Computed values

Task: estimate the rev-vdW-DF2 result for WInO4 [P21/c] (-3.6% uniaxial strain along [100], other dimensions held).
Answer: calculated energy gap 0.00 eV

Task: estimate the HISS+SOC result for CdLaZnIn2 [I-4m2].
Answer: calculated energy gap 0.00 eV

Q: What does PBEsol+DMFT give for TiRuAl$_{2}$ [Fm$\bar{3}$m, no. 225] (on the lattice of TiAgAl2)?
A: The calculated energy gap is 0.00 eV.

Q: What does r2SCAN meta-GGA give for TiCo2Ge [Fm-3m] (+1% biaxial strain in the (110) plane)?
A: The calculated energy gap is 0.00 eV.

Task: estimate the HSE06 hybrid DFT result for MoRh [P2/m, no. 10].
Answer: calculated energy gap 0.00 eV
As measured, MoRh (phase not stated) has a band gap of 0 eV (a metal, no gap).

Q: What does AM05 give for PbGe [Pmm2, no. 25] (on the lattice of SnGe)?
A: The calculated energy gap is 0.00 eV.

Task: estimate the r2SCAN meta-GGA result for TiPt$_{2}$Se$_{4}$Te$_{2}$ [P$\bar{3}$m1, no. 164].
Answer: calculated energy gap 0.00 eV

Task: estimate the HSE06 hybrid DFT result for Pb$_{3}$Sn$_{3}$SeS$_{5}$ [Cm, no. 8] (+1.5% biaxial strain in the (100) plane, other dimensions held).
Answer: calculated energy gap 1.09 eV

Q: What does r2SCAN meta-GGA give for Pd$_{3}$Bi [Pmmn, no. 59]?
A: The calculated energy gap is 0.00 eV.

Q: What does HSE06 hybrid DFT give for Pb$_{3}$Ge$_{3}$S$_{2}$Se$_{2}$Te$_{2}$ [Cm, no. 8] (on the lattice of Sn3Ge3S2Se2Te2) (remark: doubtful: it relaxed to a cell whose proportions differ from the given one's by over 8%)?
A: The calculated energy gap is 0.93 eV.

Q: What does HSE06 hybrid DFT give for Ir10NiAg [I4/mmm]?
A: The calculated energy gap is 0.00 eV.

Q: What does BEEF-vdW give for Ni3N [P6322] (+2.4% biaxial strain in the (10-10) plane, other dimensions held)?
A: The calculated energy gap is 0.00 eV.

Q: What does DD-RSH-CAM give for PtSSe [C2/m, no. 12] (+1.2% biaxial strain in the (100) plane)?
A: The calculated energy gap is 1.03 eV.

Task: estimate the GGA-PBEsol result for Sc$_{3}$Au$_{2}$Rh [P4/mmm, no. 123].
Answer: calculated energy gap 0.00 eV

Q: What does SOGGA give for LiCaRuGa$_{3}$ [R3m, no. 160]?
A: The calculated energy gap is 0.00 eV.

Task: estimate the DD-RSH-CAM result for Ir$_{4}$SbAs$_{3}$Se$_{4}$ [R3, no. 146].
Answer: calculated energy gap 1.89 eV